First-principles data

Calculations on the reaction intermediate for Ge–Sn bond cleavage by F⁻ in GeH2(OH)-SnH3 (GeSn cluster model) in aqueous solution (3 further explicit waters, etchant at 1 mol/L, direct path with no adduct; at this point: with the bond broken and a new group on the center) with B3LYP-D4/C-PCM yield a Ge(central)–Sn(leaving) bond length of 3.814 Å, an interatomic distance between Ge and F in the new bond of 1.864 Å and a ∠(new ligand–central atom–leaving group) of 174 deg.

With B3LYP-D4/C-PCM, we obtain for the transition state in the aqueous oxidation of the Ge-Sn bond of GeH3-SnH3 (a cluster model of GeSn) by HO2⁻ (3 further explicit waters, etchant at 1 mol/L, one-step oxidation; at this point: Ge-O forms, Sn-O forms, Ge-Sn breaks, O-O breaks and H transfer) a Ge(central)–Sn(leaving) bond length of 2.753 Å, an imaginary frequency (absolute value) of 503 1/cm, a Ge-O distance (forming bond) of 2.206 Å and a ∠(forming bond, bond to LG) of 56 deg.

Calculations on the first transition state in the aqueous cleavage of the Ge-Sn bond of GeH2(OH)-SnH3 (a cluster model of GeSn) by water (3 further explicit waters, in pure water, direct path with no adduct; at this point: Ge-O forms and Ge-Sn breaks) with B3LYP-D4/C-PCM yield a Ge(central)–Sn(leaving) bond length of 4.010 Å, an imaginary frequency (absolute value) of 38 1/cm, a Ge-O distance (forming bond) of 1.869 Å and a ∠(forming bond, bond to LG) of 163 deg.

With B3LYP-D4/C-PCM, we obtain for the second intermediate in the aqueous cleavage of the Ge-Sn bond of GeF3-SnH3 (a cluster model of GeSn) by water (3 further explicit waters, in pure water, associative path; at this point: with the bond broken and a new group on the center) a Ge(central)–Sn(leaving) bond length of 4.511 Å.